Compound; Symmetry; Case; observed; Functional; Remark; Result
ZrNi₅; F-43m; copper dopant on a nickel site (16-fold site), 1/20 substitution; -; optB88-vdW; doubtful; average DOS within approximately ±0.4 eV of the Fermi level 0.932 states/eV per atom
MgSnO₂(0 1 0) slab; P2₁/m; d_slab = 3.5 Å; -; r2SCAN; doubtful: it includes the strain energy of another functional's geometry; γ_surf 0.85 J m⁻²
Cs3Sn2PbBr9; P-3m1; -; -; PBEsol; -; "mass per unit volume 4.445 g cm⁻³; average distance from each atom to its closest neighbor 3.123 Å; a 8.195 Å; c-axis lattice parameter 10.04 Å; mean bond length at the Pb site for 6-fold coordination 2.936 Å; mean bond length at the Sn site for 6-fold coordination 2.878 Å"
TiTaC₂; R-3m; zirconium dopant on a titanium site, 1/7 substitution; -; PBE; -; average DOS within approximately ±0.4 eV of the Fermi level 0.290 states/eV per atom
Ta; -; (110)-cut slab, around 9 angstroms thick, outermost tantalum swapped out for titanium; -; PBE; -; "average distance from each atom to its closest neighbor 2.733 Å; separation of the outermost nuclei along the surface normal 6.710 Å; substituent–host NN distance in the slab 2.733 Å"
B3 ZnO; -; -; band gap = 3.27 eV (zinc blende); HSE06@PBE; -; calculated band-gap energy 2.45 eV
ScInGa₂O₆; P-3m1; -; -; SevenNet-l3i5 (machine-learned potential); -; "isotropic shear modulus μ (Hill approximation) 74.48 GPa; VRH Young's modulus 195.2 GPa; elastic stiffness coefficient c11 259.9 GPa; elastic stiffness coefficient c12 135.0 GPa; elastic stiffness coefficient c13 124.9 GPa; elastic stiffness coefficient c33 255.2 GPa"
SbVC₂; R3m; neutral vanadium-on-antimony antisite defect, 28-atom cell, μi = μi(pure element); -; PBEsol; doubtful: it includes the strain energy of another functional's geometry; formation enthalpy -0.84 eV
Bi₂Se₂Te; -; freestanding sheet; -; PBEsol; -; valence band maximum below the vacuum level 5.94 eV
In₃GaAlP₅(11-20) slab; R3m; d_slab = 6.1 Å; -; PBEsol; -; calculated band-gap energy 0.54 eV
costibite CoSbS; Pmn21; (100) surface, 3.6 Å film; -; PBEsol; -; valence band maximum below the vacuum level 4.82 eV
B1 CdS(0 0 1) slab; -; d_slab = 8.1 Å; bulk CdS (phase not stated): band gap = 2.3 eV (Pt-loaded photocatalyst); LAK; -; calculated band-gap energy 0.71 eV
MgCd2Te3; P3m1; -; -; SevenNet-0 (machine-learned potential); -; average volume per atom 35.7 Å3/atom
TiCo2Mn; Fm-3m; (110) surface, 6.0 Å film; -; MACE-MPA-0 (machine-learned potential); -; γ_surf 2.01 J m⁻²
CuGaSTe(11-20) slab; R3m; d_slab = 7.9 Å; -; PBEsol; -; "average distance from each atom to its closest neighbor 2.325 Å; distance between the top and bottom atomic planes of the slab 6.586 Å; minimum interatomic distance 2.206 Å"
TaVH(0 1 0) slab; Fdd2; d_slab = 4.5 Å; -; LDA; doubtful: it includes the strain energy of another functional's geometry; γ_surf 2.28 J m⁻²
R8 Si(10-10) slab; -; 8.9 Å film with H-terminated surfaces; -; PW91; doubtful: it includes the strain energy of another functional's geometry; surface formation energy with respect to the bulk and H₂ molecules -0.033 J m⁻²
PtSnMoSe6; R3; sheet, 2 layers; -; rev-vdW-DF2; doubtful: the cells may differ in a second way, such as a distortion that only some of them made, so their differences needn't come from the stated change; electron affinity (EA) 5.30 eV
Cs; P63/mmc; (0001) surface, 13.2 Å film; -; PBEsol; -; average DOS within approximately ±0.2 eV of the Fermi level 1.236 states/eV per atom
In₃Al₃P₃Sb₂As; P31m; -; -; LDA; -; E_f -0.20 eV per atom
SnGeSSe; R3m; neutral Sn interstitial, 28-atom cell; -; r2SCAN; -; maximum atomic displacement in the host lattice 1.433 Å
AlBN2; P3m1; -; -; HSEsol; -; "calculated widest band gap in the vicinity of the Fermi level 4.792 eV; calculated E_LUMO − E_HOMO 4.792 eV"
Fe2O3; R-3c; (0001) surface, 8.9 Å film; Fe2O3 (R-3c): mean surface energy = 1.357 J/m²; PBE; -; γ_surf 1.05 J m⁻²
Ga₂Al₃P₂As₃(0 1 0) slab; Cm; d_slab = 4.0 Å; -; PBE+D3; -; valence band maximum below the vacuum level 5.61 eV